compound; space group; system; method; remark; result
Heusler TiCo2Mn; Fm-3m; -; PET-OMat-S (machine-learned potential); -; "G_H 86.17 GPa; polycrystalline Young's modulus (Hill) 216.6 GPa; elastic stiffness coefficient c11 234.9 GPa; elastic stiffness coefficient c12 105.1 GPa; elastic stiffness coefficient c44 104.2 GPa; Poisson's ratio (Voigt–Reuss–Hill average) 0.257"
AlAs3Ga2; No. 146; -; PET-OMat-S (machine-learned potential); -; B_0 62 GPa
CaF2-type cobalt disilicide; -; -; PET-OMat-S (machine-learned potential); -; ΔE (vs. Cmce phase) -26.21 meV per atom
AgRu; Pmmn; -; PBE; -; electronic density of states near the Fermi level (within about 0.4 eV) 0.987 states/eV per atom
Co2Fe5Ni3; No. 123; -; LDA; -; "density of states at the Fermi level 0.931 states/eV per atom; spin polarization around the Fermi energy -58.49 %; maximum site-projected spin moment 2.656 μB"
Fe3GeZr2; No. 194; -; WC; -; "electronic density of states near the Fermi level (within about 0.4 eV) 0.668 states/eV per atom; spin polarization around the Fermi energy -8.41 %; maximum site-projected spin moment 1.679 μB"
Ge; P43212; -; GFN1-xTB (tight binding); -; ΔE (vs. P63/mmc phase) 155.2 meV per atom
In3N8V3; No. 174; -; HSE06; -; computed lowest direct bandgap 1.701 eV
MgSnS2; -; sheet, +4% uniaxial strain along a shortest lattice vector; GLLB-SC; doubtful; directional harmonic mean hole mass ⟨1/m_h*⟩⁻¹ 1.531 m₀
Lu5Co19B6; P6/mmm; -; PBE; -; "cell length a 4.959 Å; lattice constant c 16.54 Å"
InAlGa2As2Bi2; Pm; -; LDA; -; V/N 27.5 Å3/atom
AsBGaSb; No. 25; +3% uniaxial deformation along [100], cell otherwise fixed; AM05; doubtful; electronic density of states near the Fermi level (within about 0.2 eV) 0.041 states/eV per atom